Simulation summary

[HSE06 on r²SCAN geometries] a-InGaZnO4, In atom (neighbours O at 2.05, 2.15, 2.16, 2.26, 2.26 and 2.29 Å; nearest metal Ga at 3.04 Å; 4.52 Å from the defect) at an O vacancy (charge +1; the missing O was bonded to 1 In, 1 Ga and 1 Zn; nearest metals Ga at 1.8 Å, In at 2.1 Å, Zn at 2.7 Å, Zn at 3.0 Å and Ga at 3.4 Å) (remark: not checked against measurements; a learned potential made the glass; this method's Ga and In couplings were 30 to 70% too small in two measured radicals; the isotropic part lacks core polarization; this form is never the stable one in HSE06): isotropic part of the ¹¹⁵In hyperfine tensor = 55.8 MHz, principal ¹¹⁵In hyperfine coupling constant of least magnitude = 55.2 MHz, ¹¹⁵In hyperfine interaction along the principal axis of second-strongest coupling = 55.4 MHz, ¹¹⁵In hyperfine coupling tensor principal component (largest in magnitude) = 56.7 MHz